DFT results

1. TaPt2 [Immm, orthorhombic]: PET-OMAD-S (machine-learned potential) shear modulus (VRH average) 96.93 GPa, VRH Young's modulus 257.9 GPa, VRH Poisson's ratio 0.330, v_L (polycrystal) 4.341 km s⁻¹, transverse acoustic velocity v_T in polycrystalline form 2.186 km s⁻¹, θ_D^el 292.1 K
2. Rb2PdF3Br [Amm2]: PET-MAD-S 1.6+D3(BJ) (machine-learned potential) shear modulus (VRH average) 13.05 GPa, VRH Young's modulus 33.85 GPa, VRH Poisson's ratio 0.297, v_L (polycrystal) 3.159 km s⁻¹, transverse acoustic velocity v_T in polycrystalline form 1.698 km s⁻¹, θ_D^el 202.3 K
3. TiTaW2 [F-43m]: PET-OMAD-S (machine-learned potential) shear modulus (VRH average) 46.95 GPa, VRH Young's modulus 131.0 GPa, elastic tensor component C11 266.1 GPa, elastic tensor component C12 180.2 GPa, elastic tensor component C44 49.80 GPa, VRH Poisson's ratio 0.395
4. LiCuAl2SeTe3 [P1, triclinic]: CAM-B3LYP shear modulus (VRH average) 23.89 GPa, VRH Young's modulus 60.48 GPa, highest Γ-point phonon frequency of the simulation cell 359.9 1/cm, energy of mixing ΔE_mix (reference states: Cu2Al2SeTe3 and Li2Al2SeTe3, both in space group C2) 4.889 meV/atom, VRH Poisson's ratio 0.266, v_L (polycrystal) 4.093 km s⁻¹
5. As4Se3 [R-3m, rhombohedral]: vdW-DF3-opt1 shear modulus (VRH average) 32.88 GPa, VRH Young's modulus 81.37 GPa, elastic tensor component C11 124.0 GPa, elastic tensor component C12 33.68 GPa, elastic tensor component C13 34.99 GPa, elastic tensor component C33 51.59 GPa
6. MgHfGeO5 [Cmc21]: DFT (PBEsol) shear modulus (VRH average) 67.47 GPa, VRH Young's modulus 177.1 GPa, highest Γ-point phonon frequency of the simulation cell 756.0 1/cm, energy of mixing ΔE_mix (reference states: MgGe2O5 and MgHf2O5, both in space group Cmcm) 35.20 meV/atom, VRH Poisson's ratio 0.312, v_L (polycrystal) 6.341 km s⁻¹
7. Cd4HgSe2Te3 [Imm2]: Stillinger-Weber (force field) shear modulus (VRH average) 21.82 GPa, VRH Young's modulus 56.61 GPa, VRH Poisson's ratio 0.297, v_L (polycrystal) 3.458 km s⁻¹, transverse acoustic velocity v_T in polycrystalline form 1.859 km s⁻¹, θ_D^el 196.1 K
8. ScAgCuGa [F-43m]: SevenNet-l3i5 (machine-learned potential) shear modulus (VRH average) 11.54 GPa, VRH Young's modulus 33.31 GPa, elastic tensor component C11 102.4 GPa, elastic tensor component C12 94.54 GPa, elastic tensor component C44 22.77 GPa, VRH Poisson's ratio 0.443